Simulation summary

Formula & Space group & Method & Result \\
\hline
scandium iridium oxide (Sc$_{6}$IrO$_{12}$) & R-3, No. 148 & r2SCAN & electron mass (in the ab plane) 28 m_e \\
C$_{7}$H$_{9}$NO$_{4}$S & P-1, No. 2 & r²SCAN+rVV10 & electron mass (at 5° from [10−1]) 2.0 m_e; electron mass (at 9° from [101]) 3.5 m_e; electron mass (at 9° from the normal to the ac plane) 15 m_e \\
radium titanium oxide (Ra$_{3}$Ti$_{3}$O$_{8}$) & P-1, No. 2 & r²SCAN+U & electron mass (at 14° from [11−1]) 0.77 m_e; electron mass (at 11° from [1−1−1]) 1.2 m_e; electron mass (at 26° from [1−11]) 23 m_e \\
Rb$_{3}$As$_{2}$Cl$_{9}$ & P-3m1, No. 164 & r²SCAN+rVV10 & electron mass (in the ab plane) 0.55 m_e; electron mass (along c) 0.51 m_e \\
indium tantalum oxide (InTa$_{3}$O$_{9}$) & Pnma, No. 62 & r2SCAN & electron mass (along a) 0.63 m_e; electron mass (along b) 2.9 m_e; electron mass (along c) 12 m_e \\
lanthanum indium gallium selenide (La$_{2}$InGaSe$_{5}$) & Cmc2$_{1}$, No. 36 & r²SCAN+rVV10 & electron mass (along a) 0.17 m_e; electron mass (along c) 0.72 m_e; electron mass (along b) 1.1 m_e \\
sodium barium indium fluoride (Na₂BaInF₈) & #10 & r2SCAN & electron mass (at 9° from a) 10 m_e; electron mass (at 9° from the normal to the ab plane) 41 m_e \\
C$_{6}$H$_{17}$NO$_{2}$P$_{2}$ & P-1, No. 2 & r²SCAN+rVV10 & electron mass (normal to the bc plane) 0.86 m_e; electron mass (at 12° from [011]) 1.2 m_e; electron mass (at 3° from [01−1]) 2.2 m_e \\
TlCrS$_{2}$O$_{8}$ & C2/m, No. 12 & r²SCAN+U & electron mass (along b) 4.7 m_e; electron mass (at 10° from [10−1]) 8.7 m_e; electron mass (at 9° from [101]) 41 m_e \\
MgFe$_{3}$O$_{13}$P$_{3}$ & P2$_{1}$/m, No. 11 & r²SCAN+U & electron mass (along b) 1.2 m_e \\
cesium lead titanium oxide (Cs$_{2}$Pb$_{2}$Ti$_{2}$O$_{7}$) & P-3m1, No. 164 & r2SCAN & electron mass (in the ab plane) 0.74 m_e; electron mass (along c) 1.1 m_e \\
potassium sodium niobium selenide (K$_{2}$NaNbSe$_{4}$) & I-42m, No. 121 & r²SCAN+rVV10 & electron mass (in the ab plane) 0.97 m_e; electron mass (along c) 1.1 m_e \\